DFT results

According to PET-OMAD-S (machine-learned potential), LaPSe [Pnma] has a Voigt–Reuss–Hill shear modulus of 31.43 GPa, a polycrystalline Young's modulus (Hill) of 79.98 GPa, a Voigt-Reuss-Hill Poisson ratio ν_VRH of 0.273, a speed of sound (longitudinal, polycrystalline) of 4.146 km s⁻¹, a vt (polycrystal) of 2.318 km s⁻¹ and a Debye temperature from elastic constants of 268.0 K. According to PET-OMat-S (machine-learned potential), Mn4Fe2Pt2PdNi [I4mm] has a Voigt–Reuss–Hill shear modulus of 49.51 GPa, a polycrystalline Young's modulus (Hill) of 131.7 GPa, a highest Γ-point phonon frequency of the simulation cell of 275.5 1/cm, a Voigt-Reuss-Hill Poisson ratio ν_VRH of 0.330, a speed of sound (longitudinal, polycrystalline) of 4.261 km s⁻¹ and a vt (polycrystal) of 2.145 km s⁻¹. At the PET-MAD-S 1.6 (machine-learned potential) level, Sr₂LaTe₃ [P3̄m1] shows a Voigt–Reuss–Hill shear modulus of 16.76 GPa, a polycrystalline Young's modulus (Hill) of 43.82 GPa, a second-order elastic constant C11 of 60.23 GPa, a second-order elastic constant C12 of 21.39 GPa, a second-order elastic constant C13 of 31.89 GPa and a second-order elastic constant C33 of 50.96 GPa. According to DFT-PBEsol, InGaNAs [R3m] has a Voigt–Reuss–Hill shear modulus of 28.79 GPa, a polycrystalline Young's modulus (Hill) of 77.58 GPa, a second-order elastic constant C11 of 122.3 GPa, a second-order elastic constant C12 of 66.94 GPa, a second-order elastic constant C13 of 53.69 GPa and a second-order elastic constant C33 of 174.8 GPa. According to PET-OMat-S (machine-learned potential), Cu₈Ti₂Pt [C2/m] has a Voigt–Reuss–Hill shear modulus of 49.07 GPa, a polycrystalline Young's modulus (Hill) of 132.8 GPa, a highest Γ-point phonon frequency of the simulation cell of 262.7 1/cm, a mixing enthalpy with respect to C2/m Cu₈Ti₃ and C2/m Cu₈Pt₃ of -3.575 meV/atom, a Voigt-Reuss-Hill Poisson ratio ν_VRH of 0.353 and a speed of sound (longitudinal, polycrystalline) of 4.836 km s⁻¹. At the PET-OMat-S (machine-learned potential) level, RhPt₂Ni₂Al₅ [P4/mmm] shows a Voigt–Reuss–Hill shear modulus of 53.32 GPa, a polycrystalline Young's modulus (Hill) of 145.1 GPa, a second-order elastic constant C11 of 200.4 GPa, a second-order elastic constant C12 of 156.3 GPa, a second-order elastic constant C13 of 157.7 GPa and a second-order elastic constant C33 of 216.1 GPa. According to DFT-PBEsol, CsNaPbF6 [P312] has a Voigt–Reuss–Hill shear modulus of 7.42 GPa, a polycrystalline Young's modulus (Hill) of 19.65 GPa, a second-order elastic constant C11 of 31.91 GPa and a second-order elastic constant C12 of 17.87 GPa. At the EAM (force field) level, Zr₄PtCu [I422] shows a Voigt–Reuss–Hill shear modulus of 20.92 GPa, a polycrystalline Young's modulus (Hill) of 59.29 GPa, a second-order elastic constant C11 of 132.4 GPa, a second-order elastic constant C12 of 126.3 GPa, a second-order elastic constant C13 of 100.0 GPa and a second-order elastic constant C33 of 158.5 GPa.